Formula; Space group; Case; Functional; Result
Mg2Si; Fm-3m; +2% uniaxial strain along [111]; r2SCAN; "E_strain 2.993 meV/atom; tension-positive uniaxial stress 2.237 GPa"
Cs1 S2 Sc1; P63/mmc, No. 194; uniaxial strain ∥ [1-100]: -4.5%, transverse dimensions constant; PBEsol; "E_strain 15.07 meV/atom; tension-positive uniaxial stress -4.323 GPa"
Al2 I1 Na1 S3; Cm, No. 8; -2.25% (001) biaxial strain; MACE-MPA-0 (machine-learned potential); "E_strain 5.662 meV/atom; half-trace of the in-plane stress tensor (compression negative) -1.558 GPa"
Ga1 Nb1 Pt1; F-43m, No. 216; +2% [001] uniaxial strain; LDA; "E_strain 2.953 meV/atom; tension-positive uniaxial stress 2.722 GPa"
Al1 Ga1 N3 Sc1; Imm2, No. 44; +1.5% [010] uniaxial strain; PBEsol; "E_strain 1.665 meV/atom; tension-positive uniaxial stress 3.675 GPa"
Cl6 K2 La1 Rb1; R3, No. 146; uniaxial strain ∥ [0001]: +4.5%, transverse dimensions constant; r2SCAN; "E_strain 3.636 meV/atom; tension-positive uniaxial stress 0.711 GPa"
O12 Pb5 Sn3; P1, No. 1; +0.5% (001) biaxial strain; MACE-MPA-0 (machine-learned potential); "E_strain 0.353 meV/atom; half-trace of the in-plane stress tensor (compression negative) 0.723 GPa"
Au1 I4 Rb5; I4/mmm, No. 139; +0.5% (001) biaxial strain; AM05; "E_strain 0.143 meV/atom; half-trace of the in-plane stress tensor (compression negative) 0.108 GPa"
Al1 Ga4 In1 Sb6; P3m1, No. 156; -3% [11-20] uniaxial strain; SOGGA; "E_strain 6.151 meV/atom; tension-positive uniaxial stress -2.313 GPa"
Bi2 O7 Sr2; Imma, No. 74; uniaxial strain ∥ [001]: -2.4%, transverse dimensions constant; CHGNet 0.3.0 (machine-learned potential); "E_strain 4.408 meV/atom; tension-positive uniaxial stress -3.780 GPa"
L12 TaRh3; -; -3.6% [110] uniaxial strain; PET-OMAD-S (machine-learned potential); "E_strain 26.16 meV/atom; tension-positive uniaxial stress -17.34 GPa"
ordered Sn0.6Ge0.4S2; P-3m1, No. 164; -1.6% (0001) biaxial strain; LDA; "E_strain 5.634 meV/atom; half-trace of the in-plane stress tensor (compression negative) -2.791 GPa"
rock-salt cadmium sulfide; -; -1% [111] uniaxial strain; PBEsol+D3(BJ); "E_strain 0.610 meV/atom; tension-positive uniaxial stress -0.915 GPa"
K2NiF4-type Ca2SiO4; I4/mmm; +3% biaxial strain in the (100) plane, other dimensions held; r2SCAN; "E_strain 21.32 meV/atom; half-trace of the in-plane stress tensor (compression negative) 10.29 GPa"
ordered In0.6Ga0.2Al0.2Sb; R3m, No. 160; +4.5% shear deformation between [0001] and [1-100]; PBEsol; "E_strain 4.074 meV/atom; shear stress σs 0.892 GPa"
La2YFe3Si6; C2/m; +2.25% shear strain between [100] and [010]; PET-OMAD-S (machine-learned potential); "E_strain 1.131 meV/atom; shear stress σs 1.221 GPa"
Bi1 S1 Sb3 Te5; Pm, No. 6; +1.2% [001] uniaxial strain; SevenNet-0+D3(BJ) (machine-learned potential); "E_strain 0.411 meV/atom; tension-positive uniaxial stress 0.346 GPa"
27R-SiC; R3m; +3% uniaxial strain along [1-100]; non-SCC DFTB (tight binding); "E_strain 11.56 meV/atom; tension-positive uniaxial stress 10.58 GPa"
Cu3Sc3SiSe8; P-4; -1.2% biaxial strain in the (001) plane; r2SCAN; "E_strain 0.674 meV/atom; half-trace of the in-plane stress tensor (compression negative) -0.370 GPa"
zinc-blende magnesium telluride; -; +2.4% (001) biaxial strain; MACE-MPA-0+D3(BJ) (machine-learned potential); "E_strain 3.413 meV/atom; half-trace of the in-plane stress tensor (compression negative) 0.665 GPa"
ordered In0.4Al0.6As0.6P0.4; R3m, No. 160; +0.5% (0001) biaxial strain; PBEsol; "E_strain 0.551 meV/atom; half-trace of the in-plane stress tensor (compression negative) 0.737 GPa"
Ga4AsPSb2; I-4; +1.5% uniaxial strain along [100]; r2SCAN; "E_strain 1.395 meV/atom; tension-positive uniaxial stress 1.211 GPa"
SnSi2Ge3; I-4m2; +1% uniaxial strain along [001]; WC; "E_strain 0.623 meV/atom; tension-positive uniaxial stress 0.899 GPa"
rock-salt scandium monosulfide; -; -0.75% [001] uniaxial strain; PET-MAD-S 1.6 (machine-learned potential); "E_strain 0.746 meV/atom; tension-positive uniaxial stress -1.825 GPa"